Computed values

Task: estimate the PET-OMAD-S (machine-learned potential) result for monoclinic W5TaTi2 (C2/m, #12) (biaxial ε∥ = +1.5%, (001) plane) (remark: without LO-TO splitting).
Answer: highest zone-center phonon 290 cm-1

Task: estimate the SCAN+rVV10 result for monoclinic Ti6Hf3CN2 (C2/m, #12).
Answer: formation energy -1.0 eV/atom

Q: What does r²SCAN give for cubic GaInMn6C2 (Fm-3m, #225) ([001] axis strained uniaxially by -1%)?
A: The density of states within about 0.2 eV of the Fermi level is 0.428 states/eV per atom, the spin polarisation near the Fermi level is -44.22 %, the largest spin moment on one atom is 3.201 μB, the energy relative to the unstrained cell is 0.986 meV/atom and the uniaxial stress, positive in tension is -2.435 GPa.

Q: What does PBEsol on HSE06 bands+SOC give for tetragonal Al3PAs2 (I-4m2, #119) (biaxial ε∥ = +1%, (001) plane)?
A: The electron mobility at 300 K (mean over directions) is 596.5 cm²/(V s), the electron mobility at 300 K (in the strained plane, on average) is 749.6 cm²/(V s), the electron mobility at 300 K (normal to the strained plane) is 290.1 cm²/(V s), the hole mobility at 300 K (mean over directions) is 205.1 cm²/(V s), the hole mobility at 300 K (in the strained plane, on average) is 193.7 cm²/(V s) and the hole mobility at 300 K (normal to the strained plane) is 227.9 cm²/(V s).

Task: estimate the GGA-PBEsol result for MAX-phase GaTa2C ([1-100] axis strained uniaxially by +1.2%).
Answer: lowest optical phonon at the zone centre (negative if imaginary) 63.29 cm⁻¹

Task: estimate the optB88-vdW result for cubic RhYLiSb (F-43m, #216).
Answer: Poisson's ratio (Hill average) 0.295, longitudinal speed of sound in a polycrystal 4.707 km/s, transverse speed of sound in a polycrystal 2.537 km/s and elastic Debye temperature 318.1 K

Q: What does MACE-MPA-0 (machine-learned potential) give for PdNiIn2 (Fm-3m)?
A: The formation energy is -0.3 eV/atom.

Task: estimate the HSE result for orthorhombic ZnBeS2 (Pmc2_1, #26).
Answer: formation energy -1.1 eV/atom

Task: estimate the MACE-MPA-0 (machine-learned potential) result for chalcopyrite BeCN2.
Answer: volume 6 Å³/atom

Task: estimate the GGA-PBEsol result for Li2CdGeSe2Te2 (C2).
Answer: hole mass (harmonic mean over directions) 0.423 m_e

Q: What does HSE give for monoclinic TaHfCa2Sb4 (P2/m, #10)?
A: The density of states within about 0.2 eV of the Fermi level is 0.373 states/eV per atom.

Q: What does r²SCAN give for tetragonal InAgAu (P4/nmm, #129)?
A: The volume is 19 Å³/atom.